| Compound | Case | Method | Remark | Result |
|---|---|---|---|---|
| amorphous multicomponent oxide with In, Ga and Zn cations in a mole ratio of 2:1:3 | Ga atom (neighbours O at 1.81, 1.86, 1.89 and 1.89 Å; nearest metal Zn at 3.06 Å), defect-free, quenched sample 6 | HSE06 ΔSCF on r2SCAN geometries | not checked against measurements; a learned potential made the glass | Ga 2p core-level binding energy shift relative to the Ga average in the defect-free film 0.35 eV |
| O diffusion along the coincidence interface between Ir (111) and the Ta-terminated (0001) face of WC-type TaN | matched at 16:13 surface cells, rotated by 13.9°, TaN strained by 2.7% and 2.7% | r2SCAN | this method missed its lab check; an idealized interface | Q = E$_f$ + E$_m$ along [$\bar{1}$01] (E$_f$ = 0 if no defect must form) 2.82 eV; Q = E$_f$ + E$_m$ along [1$\bar{2}$1] (E$_f$ = 0 if no defect must form) 2.82 eV; activation energy in the easiest direction minus the bulk value -0.04 eV; ΔQ + E$_{seg}$ for the direction of lowest activation energy, with ΔQ = Q$_{gb}$ − Q$_{bulk}$ -4.58 eV |
| Si$_2$H$_6$* dissociation to 2 SiH$_3$* on Mo(321) pre-covered with 5.4 Si atoms/nm² | 1.11 nm² cell | harmonic transition-state theory on rev-vdW-DF2 | this method missed its lab check on clean surfaces' barriers; an adsorbed state may be short-lived; the barrier may be far too high, as the top wasn't joined to the reactant; no saddle, as the path falls straight to the products; further bonds break past the saddle | lg(k$_{rev}$/s⁻¹) at 300 °C, site-normalised, unit coverages -3.1 |
| elementary step Ni(CH$_2$CHCH$_2$)$_2$* → Ni(CH$_2$CHCH$_2$)* + CH$_2$CHCH$_2$* over the Ni/Si termination of NiSi(111) after deposition of 7.8 Ni atoms per nm² | 1.16 nm² cell | rev-vdW-DF2 | this method missed its lab check on clean surfaces' barriers; an adsorbed state may be short-lived; the barrier may be far too high, as the path may not begin at the reactant's lowest pose | transition-state energy relative to the adsorbed reactant 0.43 eV |
| a shorted capacitor of polar (Pca21) Hf0.5Zr0.5O2 (001) between Mo(110) electrodes | 8 cation planes thick, ordered alloy, bcc Mo strained to fit the film, abrupt single-domain model, polarization counted from cubic fluorite, with Ta in place of the metal of the electrode's first plane at its top interface | r2SCAN+rVV10 | not checked against measurements; such voltages were far off in lab checks, mostly with the wrong sign | built-in potential at zero displacement field (top minus bottom electron barrier) -0.27 V |
| layered hexagonal AlN co-doped with 25 cat% Mg and 12.5 cat% V, held flat | stress-free, one quasi-random Al30Mg12V6N48 cell | r2SCAN+rVV10 | the same calculation in HSE06 missed its lab check | calculated band gap E$_g$ (counting any defect levels) 0.46 eV |
| decomposition of surface-bound CO$_2$ to surface-bound CO and oxygen adatom on Rh(100) | - | harmonic transition-state theory on optB88-vdW//rev-vdW-DF2 | the same calculation in rev-vdW-DF2 missed its lab check on barriers | log10(k$_1$/s⁻¹), forward step, T = 200 °C 11.1; log10(k$_1$/s⁻¹), forward step, T = 300 °C 11.5; log10(k$_1$/s⁻¹), forward step, T = 400 °C 11.8; lg(k$_{rev}$/s⁻¹) at 300 °C, site-normalised, unit coverages 3.8; reactive sticking coefficient at 300 °C (log10) -1.4 |
| clean (001) facet of β-Mo$_2$N | etch step *NH + HF(g) → F (on 1 Mo) + *NH-H (HF splitting its H-F bond; once the site has reacted with 1 HF), 1.44 nm² cell | r2SCAN+rVV10 | r2SCAN+rVV10's magnetism here may be an artefact; the surface is metastable, as it has a lower form | length of the newly formed N-H bond in the product 1.02 angstrom |